Crystal & System & Method & Remark & l = 0 component of the spin population in the atom's PAW augmentation sphere [electrons] & p contribution to the atom's net spin in its projector augmented-wave (PAW) sphere [electrons] \\
\hline
InGaZnO$_{4}$ in a low-density amorphous state at 5.53 g/cm³ & O atom (neighbours Ga at 1.81 Å (which has 4 O), Ga at 1.88 Å (4 O), In at 2.18 Å (4 O); 3.3 Å from the defect) at an O vacancy with one H 2.4 Å away (charge 0; as H on metal; the missing O was bonded to 2 In and 1 Zn; the metals nearest to the vacant site are In at 1.9 Å, In at 2.3 Å, Zn at 2.4 Å, In at 3.2 Å and Zn at 3.3 Å) & HSE06 on r²SCAN geometries & a learned potential made the glass; this form is never the stable one in HSE06 & 0.007 & 0.032 \\